{"compound": "InTaF6", "space_group": "R-3", "method": "DFT (r2SCAN)", "area-averaged γ of the equilibrium crystal shape (ECS) [J m-2]": 0.09, "degree of flatness of the equilibrium particle shape": 1.11, "equilibrium crystal shape (ECS) elongation": 1, "particle sphericity from the Wulff construction": 0.94, "formation energy E_f of 5 nm NPs [eV/atom]": -3.120}
{"compound": "Ti4Co7Si6", "space_group": "Im-3m", "method": "DFT (r2SCAN)", "area-averaged γ of the equilibrium crystal shape (ECS) [J m-2]": 2.53, "degree of flatness of the equilibrium particle shape": 1, "equilibrium crystal shape (ECS) elongation": 1, "particle sphericity from the Wulff construction": 0.97, "formation energy E_f of 5 nm NPs [eV/atom]": -0.421}
{"compound": "Hf2TaC2Sb", "space_group": "No. 194", "method": "DFT (r2SCAN)", "area-averaged γ of the equilibrium crystal shape (ECS) [J m-2]": 1.41, "surface area fraction of the dominant form on the equilibrium crystal shape [%]": 54, "degree of flatness of the equilibrium particle shape": 1.52, "equilibrium crystal shape (ECS) elongation": 1, "particle sphericity from the Wulff construction": 0.88, "formation energy E_f of 5 nm NPs [eV/atom]": -0.596}
{"compound": "Cs5NiAs2", "space_group": "P-3m1", "method": "DFT (r2SCAN)", "area-averaged γ of the equilibrium crystal shape (ECS) [J m-2]": 0.11, "surface area fraction of the dominant form on the equilibrium crystal shape [%]": 49, "degree of flatness of the equilibrium particle shape": 1.86, "equilibrium crystal shape (ECS) elongation": 1, "formation energy E_f of 5 nm NPs [eV/atom]": -0.308}
{"compound": "NaSr2Nb3Ru8Sn5", "space_group": "No. 123", "method": "r2SCAN+rVV10", "area-averaged γ of the equilibrium crystal shape (ECS) [J m-2]": 0.76, "surface area fraction of the dominant form on the equilibrium crystal shape [%]": 69, "degree of flatness of the equilibrium particle shape": 4.49, "equilibrium crystal shape (ECS) elongation": 1, "particle sphericity from the Wulff construction": 0.64, "formation energy E_f of 5 nm NPs [eV/atom]": -0.209}
{"compound": "BaO", "space_group": "No. 194", "method": "DFT (r2SCAN)", "area-averaged γ of the equilibrium crystal shape (ECS) [J m-2]": 0.63, "surface area fraction of the dominant form on the equilibrium crystal shape [%]": 36, "degree of flatness of the equilibrium particle shape": 1, "equilibrium crystal shape (ECS) elongation": 1.22, "particle sphericity from the Wulff construction": 0.95, "formation energy E_f of 5 nm NPs [eV/atom]": -2.644}
{"compound": "NaGdRu3Si3", "space_group": "P4/nmm", "method": "DFT (r2SCAN)", "area-averaged γ of the equilibrium crystal shape (ECS) [J m-2]": 0.58, "surface area fraction of the dominant form on the equilibrium crystal shape [%]": 80, "degree of flatness of the equilibrium particle shape": 7.65, "equilibrium crystal shape (ECS) elongation": 1, "particle sphericity from the Wulff construction": 0.50, "formation energy E_f of 5 nm NPs [eV/atom]": -0.584}
{"compound": "Fe2TcTl", "space_group": "I4/mmm", "method": "DFT (r2SCAN)", "area-averaged γ of the equilibrium crystal shape (ECS) [J m-2]": 0.91, "surface area fraction of the dominant form on the equilibrium crystal shape [%]": 60, "degree of flatness of the equilibrium particle shape": 2.83, "equilibrium crystal shape (ECS) elongation": 1, "formation energy E_f of 5 nm NPs [eV/atom]": 0.354}
{"compound": "Ru2AlSi", "space_group": "No. 225", "method": "DFT (r2SCAN)", "area-averaged γ of the equilibrium crystal shape (ECS) [J m-2]": 2.31, "degree of flatness of the equilibrium particle shape": 1, "equilibrium crystal shape (ECS) elongation": 1, "particle sphericity from the Wulff construction": 0.93, "formation energy E_f of 5 nm NPs [eV/atom]": -0.520}
{"compound": "La3OsSbSiO2Br", "space_group": "No. 129", "method": "r2SCAN+rVV10", "area-averaged γ of the equilibrium crystal shape (ECS) [J m-2]": 0.59, "surface area fraction of the dominant form on the equilibrium crystal shape [%]": 67, "degree of flatness of the equilibrium particle shape": 4.4, "equilibrium crystal shape (ECS) elongation": 1, "particle sphericity from the Wulff construction": 0.66, "formation energy E_f of 5 nm NPs [eV/atom]": -2.162}
{"compound": "4H-BaRuO3", "method": "DFT (r2SCAN)", "area-averaged γ of the equilibrium crystal shape (ECS) [J m-2]": 1.07, "surface area fraction of the dominant form on the equilibrium crystal shape [%]": 38, "degree of flatness of the equilibrium particle shape": 1, "equilibrium crystal shape (ECS) elongation": 1.23, "particle sphericity from the Wulff construction": 0.96, "formation energy E_f of 5 nm NPs [eV/atom]": -1.933}
{"compound": "Ta9W", "space_group": "Cmmm", "method": "r2SCAN+rVV10", "area-averaged γ of the equilibrium crystal shape (ECS) [J m-2]": 3.16, "surface area fraction of the dominant form on the equilibrium crystal shape [%]": 28, "degree of flatness of the equilibrium particle shape": 1, "equilibrium crystal shape (ECS) elongation": 1.01, "particle sphericity from the Wulff construction": 0.97, "formation energy E_f of 5 nm NPs [eV/atom]": 0.454}
{"compound": "WMn3B4", "space_group": "No. 6", "method": "DFT (r2SCAN)", "area-averaged γ of the equilibrium crystal shape (ECS) [J m-2]": 2.82, "surface area fraction of the dominant form on the equilibrium crystal shape [%]": 21, "degree of flatness of the equilibrium particle shape": 1.08, "equilibrium crystal shape (ECS) elongation": 1.03, "particle sphericity from the Wulff construction": 0.95, "formation energy E_f of 5 nm NPs [eV/atom]": -0.236}
{"compound": "ZrSnO4", "space_group": "No. 13", "method": "DFT (r2SCAN)", "area-averaged γ of the equilibrium crystal shape (ECS) [J m-2]": 1.39, "surface area fraction of the dominant form on the equilibrium crystal shape [%]": 31, "degree of flatness of the equilibrium particle shape": 1.07, "equilibrium crystal shape (ECS) elongation": 1.06, "particle sphericity from the Wulff construction": 0.93, "formation energy E_f of 5 nm NPs [eV/atom]": -2.629}
{"compound": "CaNiBN", "space_group": "No. 129", "method": "DFT (r2SCAN)", "area-averaged γ of the equilibrium crystal shape (ECS) [J m-2]": 1.08, "surface area fraction of the dominant form on the equilibrium crystal shape [%]": 57, "degree of flatness of the equilibrium particle shape": 1.61, "equilibrium crystal shape (ECS) elongation": 1, "particle sphericity from the Wulff construction": 0.85, "formation energy E_f of 5 nm NPs [eV/atom]": -0.870}
{"compound": "BaGe", "space_group": "Cmcm", "method": "DFT (r2SCAN)", "area-averaged γ of the equilibrium crystal shape (ECS) [J m-2]": 0.40, "surface area fraction of the dominant form on the equilibrium crystal shape [%]": 51, "degree of flatness of the equilibrium particle shape": 1.42, "equilibrium crystal shape (ECS) elongation": 1.29, "particle sphericity from the Wulff construction": 0.84, "formation energy E_f of 5 nm NPs [eV/atom]": -0.600}